Calculated properties

At the HSE06 on r2SCAN geometries level, a Ga atom (bonded to 4 O at 1.82 to 1.90 Å) in amorphous gallium zinc oxide with an atomic Ga:Zn ratio of 1:5 (quenched, defect-free, sample ID 7) (remark: such values missed their lab check; a learned potential made the glass) shows a nuclear quadrupole coupling constant C_Q of ⁷¹Ga of 6.9 MHz.
According to DFT-r2SCAN, a Ga atom (bonded to 5 O at 1.82 to 2.32 Å) in amorphous In-Ga oxide (In:Ga = 1:1) (defect-free, quenched sample 8) (remark: such values missed their lab check; a learned potential made the glass) has a nuclear quadrupole coupling constant C_Q of ⁷¹Ga of 20.1 MHz and a quadrupolar asymmetry parameter ηQ of 0.75.
At the HSE06 on r2SCAN geometries level, a Ga atom (with a share of the trapped electrons; neighbours O at 1.89, 2.02, 2.10 and 2.10 Å; nearest metal Ga at 2.54 Å; 1.51 Å from the defect) at an O vacancy holding one H (charge -1; as H on metal; the missing O was bonded to 3 Ga; nearest metals Ga at 1.4 Å, Ga at 1.5 Å, Ga at 2.6 Å, Ga at 2.8 Å and Ga at 3.4 Å) in Ga2O3 in the amorphous state (remark: such values missed their lab check; a learned potential made the glass; the structure isn't a minimum in HSE06; metals trap two of the electrons) shows a nuclear quadrupole coupling constant C_Q of ⁷¹Ga of -21.6 MHz and a quadrupolar asymmetry parameter ηQ of 0.43.
According to HSE06 on r2SCAN geometries, a Ga atom (bonded to 4 O; 3.47 Å from the defect) at an O vacancy (charge 0; the missing O was bonded to 4 In; nearest metals In at 2.0 Å, In at 2.1 Å, In at 2.2 Å, In at 2.6 Å and Ga at 3.5 Å) in amorphous oxide with a metal composition of In:Ga:Zn = 3:1:2 (remark: such values missed their lab check; a learned potential made the glass; includes a lasting rearrangement of the glass) has a nuclear quadrupole coupling constant C_Q of ⁷¹Ga of 16.7 MHz.
At the LAK on r2SCAN geometries level, a Ga atom (bonded to 5 O; 3.63 Å from the defect) at an O vacancy holding one H (charge +1; as H on metal; the missing O was bonded to 1 Ga and 2 Zn; nearest metals Ga at 1.7 Å, Zn at 1.9 Å, Zn at 3.3 Å, Zn at 3.3 Å and Ga at 3.3 Å) in amorphous Ga-Zn oxide (Ga:Zn = 1:2) (remark: such values missed their lab check; a learned potential made the glass) shows a nuclear quadrupole coupling constant C_Q of ⁷¹Ga of -11.2 MHz.
At the HSE06 on r2SCAN geometries level, a Ga atom (neighbours O at 1.80, 1.80 and 1.83 Å; H at 1.69 Å; nearest metal Ga at 3.04 Å; 1.69 Å from the defect) at an O vacancy holding two H (charge +2; as one H on metal and a hydroxyl; the missing O was bonded to 2 Ga and 1 Zn; nearest metals Ga at 1.8 Å, Ga at 1.9 Å, Zn at 2.6 Å, Zn at 3.2 Å and Ga at 3.4 Å) in amorphous oxide with a metal composition of In:Ga:Zn = 1:3:6 (remark: such values missed their lab check; a learned potential made the glass) shows a nuclear quadrupole coupling constant C_Q of ⁷¹Ga of 17.8 MHz and a quadrupolar asymmetry parameter ηQ of 0.31.
According to LAK on r2SCAN geometries, a Ga atom (bonded to 4 O; 2.64 Å from the defect) at interstitial H (charge -1; as H on metal; nearest metals Ga at 1.7 Å, Ga at 1.8 Å, Ga at 2.6 Å, Zn at 2.7 Å and In at 3.1 Å) in amorphous oxide with a metal composition of In:Ga:Zn = 1:4:1 (remark: such values missed their lab check; a learned potential made the glass; usually not the lowest form at this charge) has a nuclear quadrupole coupling constant C_Q of ⁷¹Ga of 11.7 MHz.
According to DFT-r2SCAN, a Ga atom (bonded to 4 O; 3.59 Å from the defect) (the lower in coupling of 2 such) at an O vacancy holding two H (charge 0; as two H on metals; the missing O was bonded to 1 In, 1 Ga and 2 Zn; nearest metals In at 2.1 Å, Zn at 2.1 Å, Zn at 2.1 Å, Ga at 2.5 Å and Zn at 3.4 Å) in amorphous In-Ga-Zn oxide (In:Ga:Zn = 1:1:2) (remark: such values missed their lab check; a learned potential made the glass) has a nuclear quadrupole coupling constant C_Q of ⁷¹Ga of -11.0 MHz and a quadrupolar asymmetry parameter ηQ of 0.50.
According to LAK on r2SCAN geometries, a Ga atom (bonded to 4 O; 3.62 Å from the defect) at an O vacancy with one H 2.2 Å away (charge -1; as H on metal; the missing O was bonded to 2 In and 1 Zn; the metals nearest to the vacant site are Zn at 1.7 Å, In at 2.0 Å, In at 2.4 Å, Zn at 2.9 Å and Ga at 3.5 Å) in amorphous In-Ga-Zn oxide (In:Ga:Zn = 2:1:2) (remark: such values missed their lab check; a learned potential made the glass; metals trap two of the electrons, and in HSE06 such forms are almost never as stable as charge +1) has a nuclear quadrupole coupling constant C_Q of ⁷¹Ga of -18.0 MHz.
According to HSE06 on r2SCAN geometries, a Ga atom (bonded to 5 O at 1.91 to 2.01 Å) in amorphous oxide with a metal composition of In:Ga:Zn = 3:2:1 (quenched, defect-free, sample ID 5) (remark: such values missed their lab check; a learned potential made the glass) has a nuclear quadrupole coupling constant C_Q of ⁷¹Ga of 18.7 MHz.
According to HSE06 on r2SCAN geometries, a Ga atom (bonded to 4 O; 3.33 Å from the defect) at an O vacancy holding two H (charge 0; as two H on metals; the missing O was bonded to 3 Ga; nearest metals Ga at 2.0 Å, Ga at 2.1 Å, Ga at 2.5 Å, Ga at 3.4 Å and In at 3.5 Å) in amorphous indium gallium oxide with an atomic In:Ga ratio of 1:5 (remark: such values missed their lab check; a learned potential made the glass) has a nuclear quadrupole coupling constant C_Q of ⁷¹Ga of 15.4 MHz.
At the DFT-r2SCAN level, a Ga atom (bonded to 4 O; 3.30 Å from the defect) at an O vacancy holding two H (charge +2; as one H on metal and a hydroxyl; the missing O was bonded to 2 In and 2 Zn; nearest metals In at 2.1 Å, In at 2.1 Å, Zn at 2.2 Å, Zn at 2.5 Å and Ga at 3.4 Å) in melt-quenched amorphous InGaZnO4 (quench rate 3 K/ps) (remark: such values missed their lab check; a learned potential made the glass) shows a nuclear quadrupole coupling constant C_Q of ⁷¹Ga of 11.4 MHz and a quadrupolar asymmetry parameter ηQ of 0.71.
According to LAK on r2SCAN geometries, a Ga atom (bonded to 4 O; 3.87 Å from the defect) at interstitial H (charge -1; as a hydroxyl; nearest metals Ga at 2.4 Å, In at 2.8 Å, Ga at 2.9 Å, Ga at 3.1 Å and Ga at 3.4 Å) in amorphous indium gallium oxide with an atomic In:Ga ratio of 1:2 (remark: such values missed their lab check; a learned potential made the glass; metals trap two of the electrons, and in HSE06 such forms are almost never as stable as charge +1) has a nuclear quadrupole coupling constant C_Q of ⁷¹Ga of -31.2 MHz.
At the DFT-r2SCAN level, a Ga atom (bonded to 4 O at 1.82 to 1.88 Å) (the higher in coupling of 2 such) in amorphous Ga-Zn oxide (Ga:Zn = 2:1) (defect-free, quenched sample 6) (remark: such values missed their lab check; a learned potential made the glass) shows a nuclear quadrupole coupling constant C_Q of ⁷¹Ga of 17.4 MHz and a quadrupolar asymmetry parameter ηQ of 0.54.
At the DFT-r2SCAN level, a Ga atom (bonded to 4 O; 2.57 Å from the defect) at interstitial H (charge -1; as a hydroxyl; nearest metals Ga at 2.4 Å, Ga at 2.6 Å, Zn at 2.7 Å, Ga at 2.8 Å and Ga at 2.8 Å) in amorphous gallium zinc oxide with an atomic Ga:Zn ratio of 1:1 (remark: such values missed their lab check; a learned potential made the glass; metals trap two of the electrons) shows a nuclear quadrupole coupling constant C_Q of ⁷¹Ga of 20.8 MHz and a quadrupolar asymmetry parameter ηQ of 0.35.
According to LAK on r2SCAN geometries, a Ga atom (bonded to 4 O; 3.60 Å from the defect) at an O vacancy (charge 0; the missing O was bonded to 2 In and 2 Zn; nearest metals In at 1.5 Å, Zn at 1.8 Å, Zn at 2.2 Å, Ga at 3.0 Å and In at 3.1 Å) in amorphous oxide with a metal composition of In:Ga:Zn = 1:1:4 (remark: such values missed their lab check; a learned potential made the glass) has a nuclear quadrupole coupling constant C_Q of ⁷¹Ga of -26.0 MHz.
According to HSE06 on r2SCAN geometries, a Ga atom (bonded to 5 O; 3.85 Å from the defect) at interstitial H (charge +1; as a hydroxyl; nearest metals Ga at 2.3 Å, Ga at 2.4 Å, Ga at 2.7 Å, Ga at 2.9 Å and Ga at 3.1 Å) in amorphous gallium zinc oxide with an atomic Ga:Zn ratio of 5:1 (remark: such values missed their lab check; a learned potential made the glass) has a nuclear quadrupole coupling constant C_Q of ⁷¹Ga of 21.0 MHz.
According to HSE06 on r2SCAN geometries, a Ga atom (bonded to 5 O; 3.97 Å from the defect) at an O vacancy holding one H (charge -1; as H on metal; the missing O was bonded to 3 In; nearest metals In at 1.8 Å, In at 2.3 Å, In at 2.5 Å, Zn at 2.9 Å and Ga at 3.0 Å) in amorphous oxide with a metal composition of In:Ga:Zn = 2:3:1 (remark: such values missed their lab check; a learned potential made the glass; metals trap two of the electrons, and in HSE06 such forms are almost never as stable as charge +1) has a nuclear quadrupole coupling constant C_Q of ⁷¹Ga of -9.1 MHz.
At the DFT-r2SCAN level, a Ga atom (bonded to 5 O at 1.86 to 2.01 Å) in amorphous In-Ga oxide (In:Ga = 3:1) (defect-free, quenched sample 5) (remark: such values missed their lab check; a learned potential made the glass) shows a nuclear quadrupole coupling constant C_Q of ⁷¹Ga of 7.9 MHz and a quadrupolar asymmetry parameter ηQ of 0.69.
At the DFT-r2SCAN level, a Ga atom (bonded to 4 O at 1.82 to 1.87 Å) in amorphous oxide with a metal composition of In:Ga:Zn = 5:1:6 (quenched, defect-free, sample ID 7) (remark: such values missed their lab check; a learned potential made the glass) shows a nuclear quadrupole coupling constant C_Q of ⁷¹Ga of -6.3 MHz and a quadrupolar asymmetry parameter ηQ of 0.67.
According to HSE06 on r2SCAN geometries, a Ga atom (with a share of the trapped electrons; neighbours O at 1.87, 1.88 and 1.92 Å; nearest metal Zn at 2.39 Å; 3.56 Å from the defect) at an O vacancy holding one H (charge -1; as H on metal; the missing O was bonded to 1 In and 3 Zn; nearest metals Zn at 2.0 Å, Zn at 2.2 Å, In at 2.2 Å, Zn at 2.4 Å and Zn at 3.2 Å) in amorphous oxide with a metal composition of In:Ga:Zn = 2:1:3 (remark: such values missed their lab check; a learned potential made the glass; it may ionize in a larger cell; metals trap two of the electrons, and in HSE06 such forms are almost never as stable as charge +1) has a nuclear quadrupole coupling constant C_Q of ⁷¹Ga of -17.7 MHz and a quadrupolar asymmetry parameter ηQ of 0.28.
According to HSE06 on r2SCAN geometries, a Ga atom (bonded to 5 O; 3.02 Å from the defect) at an O vacancy with one H 4.1 Å away (charge -1; as H on metal; the missing O was bonded to 3 In and 1 Ga; the metals nearest to the vacant site are In at 1.6 Å, In at 1.7 Å, In at 2.5 Å, In at 3.3 Å and In at 3.4 Å) in amorphous In-Ga-Zn oxide (In:Ga:Zn = 4:1:1) (remark: such values missed their lab check; a learned potential made the glass; it may ionize in a larger cell; metals trap two of the electrons, and in HSE06 such forms are almost never as stable as charge +1; the sign means little, as η is near 1) has a nuclear quadrupole coupling constant C_Q of ⁷¹Ga of 6.0 MHz.
According to LAK on r2SCAN geometries, a Ga atom (bonded to 4 O; 3.29 Å from the defect) at an O vacancy with one H 2.2 Å away (charge -1; as H on metal; the missing O was bonded to 2 In and 2 Ga; the metals nearest to the vacant site are In at 1.5 Å, Zn at 1.7 Å, In at 2.3 Å, Ga at 2.8 Å and Ga at 3.7 Å) in amorphous oxide with a metal composition of In:Ga:Zn = 4:2:3 (remark: such values missed their lab check; a learned potential made the glass; metals trap two of the electrons, and in HSE06 such forms are almost never as stable as charge +1) has a nuclear quadrupole coupling constant C_Q of ⁷¹Ga of -5.7 MHz.